DFT results

ωB97M-V/SMD//B3LYP-D4 predicts that the first transition state in the aqueous cleavage of the Ga-N bond of Ga(OH)F(H2O)-NHGa(OH)2(H2O) (a cluster model of GaN) by H2O2 (keeping its O-O bond) (3 further explicit waters, etchant at 1 mol/L, a path on which the metal first binds the new group; at this point: Ga-O forms and H transfer) has a Wiberg index of the scissile Ga–N bond to the leaving group of 0.52, a central Ga atomic charge (IAO) of 1.36 e, an IAO atomic charge on the departing N atom of -0.96 e and a WBI of the forming Ga–O bond of 0.30.